r2SCAN+rVV10 gives a loss peak (mostly the bend of OH bonded to Hf and Si) in the infrared difference spectrum (after less before, reacting groups only, field normal to the surface, 20 cm-1 line width) of the step O-H* + O-HfCl3* → (O)2HfCl2* + HCl (earlier: HfCl4 binds at O-H and loses Cl as HCl) on a-SiO2 (4.1 OH/nm²) (1.5 nm² per periodic cell) (remark: not checked against measurements; one small patch, and a learned potential made the glass; the product may have lower forms) an IR intensity loss per cell (equivalent single line of the same peak height) of 88 km/mol. r2SCAN+rVV10 gives a loss peak (mostly the scissor of NH2 bonded to Si) in the infrared difference spectrum (after less before, reacting groups only, field normal to the surface, 20 cm-1 line width) of the step N-H* + Hf(NMe2)4 → N-Hf(NMe2)3* + HNMe2 on β-Si3N4(0001) surface terminated with 6.0 NH2 and 6.0 NH per nm² (1.5 nm² per periodic cell) (remark: not checked against measurements; the product may have lower forms) an IR intensity loss per cell (equivalent single line of the same peak height) of 120 km/mol. r2SCAN+rVV10 gives a loss peak (mostly the O-H stretch of OH bonded to Si) in the infrared difference spectrum (after less before, reacting groups only, field normal to the surface, 20 cm-1 line width) of the step O-H* + MoO2Cl2 → O-MoO2Cl* + HCl on OH/H-terminated Si(100)-(2×1) (one of each per dimer, all OH on the same side of the dimer row) (1.2 nm² per periodic cell) (remark: not checked against measurements; this method's intensities are noisy on Si and Ge, and weak ones by twofold or more; the product may have lower forms) an IR intensity loss per cell (equivalent single line of the same peak height) of 14 km/mol. r2SCAN+rVV10 predicts that a loss peak (mostly the Ge-H stretch of GeH bonded to three Ge; the lower in wavenumber of 2 such) in the infrared difference spectrum (after less before, reacting groups only, field normal to the surface, 20 cm-1 line width) of the step H2S(g) → SH* + H* (at two bonded surface atoms (bare Ge and bare Ge)) on H/Ge(110) (H-capped everywhere but the reacting site) (1.4 nm² per periodic cell) (remark: not checked against measurements; this method's intensities are noisy on Si and Ge, and weak ones by twofold or more; the product may have lower forms) has an IR intensity loss per cell (equivalent single line of the same peak height) of 15 km/mol.